Calculations on Fr2LiYAt6 in I4/mmm, tetragonal with r²SCAN (remark: doubtful: the k-mesh, or the interpolation on it, may be too coarse) yield a lattice constant a of 8.800 Å and a lattice constant c of 12.34 Å.
Calculations on a Ti dopant on an Y site (Ti_Y) (next to 12 Si) in Y2PtSi3 in P6/mmm, hexagonal (1 out of 8) with r²SCAN yield a lattice constant a of 8.069 Å, a lattice constant c of 4.051 Å, a mean distance from the doped site to its 12 nearest neighbours of 3.039 Å and a change in volume per atom of -2.321 %.
Calculations on Ta3Nb2VC6 in C2/m, monoclinic with GGA-PBEsol yield an elastic Debye temperature of 668.0 K.
With r²SCAN, we obtain for a neutral Hf vacancy (next to 4 C and 2 N) in HfZrCN in I-4m2 (32-atom cell) a density of states within about 0.4 eV of the Fermi level of 0.221 states/eV per atom.
With GGA-PBEsol, we obtain for BiAl2BO6 in C2, monoclinic a density of 5.127 g/cm³, a mean distance to the nearest neighbour of 1.637 Å, a lattice constant a of 7.887 Å, a lattice constant b of 4.387 Å, a lattice constant c of 7.117 Å and a β of the conventional cell of 103.4 °.
With HSE, we obtain for ScFe4As2 in P42/mnm a calculated band gap of 0.00 eV.
With DFT-LDA, we obtain for a neutral Cu vacancy in KCuF3 in Pm-3m (40-atom cell, from the pure elements) (remark: doubtful: it includes the strain energy of another functional's geometry) a defect formation energy of 2.17 eV.
Calculations on the (0001) face of Ir3Rh in P6_3/mmc, hexagonal (11.0 Å thin film) with BLYP yield a work function of 5.20 eV.
Calculations on a Mo dopant on a Bi site (Mo_Bi) in Ca2AlBiO6 in P2_1/c, monoclinic (1 out of 4) with BEEF-vdW yield a net spin moment of the cell of 1 μB and a largest spin moment on one atom of 0.193 μB.
With HSE, we obtain for the (101) face of SrRuZnP in P4/nmm, tetragonal (11.1 Å thin film) a work function of 3.57 eV.
Calculations on a (11-20) surface slab of CuFeSb (about 8 Å thick, with palladium in place of the outermost copper) with HSE yield a density of states within about 0.2 eV of the Fermi level of 0.304 states/eV per atom, a spin polarisation near the Fermi level of 28.78 % and a largest spin moment on one atom of 3.249 μB.
Calculations on AcGaF6 in R-3m with GAM yield a mean electron mass of 0.48 electron masses.
Calculations on SrAl2TiO6 in C2/c with GGA-PBEsol (remark: without LO-TO splitting) yield a top optical phonon of 849 cm⁻¹.
With r²SCAN, we obtain for a neutral vacancy on the Sb sublattice (V_Sb) (site 2 of 2) in Cs4Sb2O5 in Cm, monoclinic (supercell size: 44 atoms) a net spin moment of the cell of 1 μB and a largest spin moment on one atom of 0.929 μB.
With r²SCAN, we obtain for the (10-11) face of HfCo6Si6 in P6/mmm, hexagonal (3.7 Å thin film) a surface energy of 2.10 J/m².
Calculations on the (001) face of CaIrInGa2Al in Pmma, orthorhombic (7.1 Å thin film) with r²SCAN yield a work function of 3.21 eV.
With BEEF-vdW, we obtain for the (110) face of Nb5Pd4Au in P4/mmm, tetragonal (7.9 Å thin film) (remark: doubtful: it includes the strain energy of another functional's geometry) a surface energy of 2.07 J/m².
Calculations on RbCrSe2 in R-3m, rhombohedral with PBEsol+DMFT yield a largest lasting moment of a d shell in the paramagnet of 3.277 μB and a largest instantaneous moment of a d shell of 3.467 μB.
With HSE, we obtain for a Ge dopant on an Al site (Ge_Al) in Rh2O3(II)-type alumina (1 out of 16) a calculated widest gap near the Fermi level of 3.710 eV, a calculated gap between filled and empty levels of 1.522 eV, a net spin moment of the cell of 1 μB and a largest spin moment on one atom of 0.254 μB. Experiment gives undoped Al2O3 (α (sapphire), R-3c) a band gap of 8.8 eV.
Calculations on Tl2MnBr4Cl2 in I4/mmm, tetragonal with r²SCAN yield a calculated band gap of 0.52 eV.
With SevenNet-0 (machine-learned potential), we obtain for Ag substituting for Au in Nb3Au2 in I4/mmm (1 in 10) a substitution energy of 0.46 eV.
With PET-OMat-S (machine-learned potential), we obtain for Ta4TiRu7 in P3m1 a bulk modulus of 238 GPa.
With PBEsol+SOC, we obtain for a neutral vacancy on the O sublattice (V_O) in CaRu2O6 in P-31m, trigonal (supercell size: 27 atoms) a calculated gap between filled and empty levels of 0.000 eV.
With PET-OMat-S (machine-learned potential), we obtain for a Fe dopant on a Nb site (Fe_Nb) in NbTe4 (niobium tetratelluride) in C2/c, monoclinic (1 out of 6) a substitution energy of 2.44 eV.